Calculated properties

At the MS1 level, monoclinic Ta5MoIr6 [Pm] (remark: doubtful: it includes the strain energy of another functional's geometry) shows an enthalpy of formation of -0.56 eV per atom.

At the r2SCAN+SOC level, the (001) face of tetragonal CrAl4 [I4/m] (slab thickness = 10.3 Å) (remark: doubtful: it includes the strain energy of another functional's geometry) shows a surface energy per unit area of 1.44 J/m2.

At the PBEsol+DMFT level, cobalt-site copper (Cu_Co) in rhombohedral Co2NiAl5 [R-3m] (12.5% Cu-doped) shows a maximum dynamically screened moment of a d shell in the paramagnetic state of 0.803 μ_B and a maximum equal-time d-shell moment of 1.578 μ_B.

According to DFT-HSE06, the (110) face of tetragonal Sc4TiIr5 [P4/mmm] (slab thickness = 4.4 Å) has a calculated E_gap of 0.00 eV.

At the r2SCAN+D3(BJ) level, aluminum-site indium (In_Al) in A15 Mo3Al [Pm-3n] (substituted fraction x = 1/8) shows a D(E) averaged from about 0.4 eV below to about 0.4 eV above EF of 0.426 states/eV per atom.

At the DFT-r2SCAN level, the (010) face of orthorhombic YZr2Ga [Cmcm] (slab thickness = 10.3 Å) shows an average nearest-neighbour interatomic distance of 2.998 angstrom, a film thickness measured between the outermost atomic centers of 7.826 angstrom and a shortest interatomic contact of 2.945 angstrom.

According to DFT (LDA), a (10-10)-oriented film of Sc2Co3Al (~9 Å thick, indexed on the ordered crystal's axes, outermost Co replaced by Ni) has a net magnetization of 0.00 μB per atom.

At the vdW-DF3-opt2 level, W2B [I4/mcm] shows a D(E) averaged from about 0.4 eV below to about 0.4 eV above EF of 0.555 states/eV per atom.

According to BEEF-vdW, neutral interstitial hydrogen (H_i) in tetragonal USiS [P4/nmm] (24-site supercell, all Δμ = 0 relative to the elemental phases) (remark: doubtful: it includes the strain energy of another functional's geometry) has a formation enthalpy of 0.30 eV.

At the DFT (LDA) level, a (100) film of V5GaAl2 (about 9 Å thick ({110} on the underlying tetragonal axes), with Zn for the outermost Al) shows a D(E) averaged from about 0.2 eV below to about 0.2 eV above EF of 0.887 states/eV per atom.

At the DFT-PBEsol level, a two-dimensional crystal of monoclinic VPdTe4 [Cm] (N = 2 layers) shows a net magnetization of 0.00 μB per atom.

At the PET-OMat-S (machine-learned potential) level, the (100) face of tetragonal LaY2Sc2 [P4/mbm] (slab thickness = 9.1 Å) shows a surface energy per unit area of 0.79 J/m2.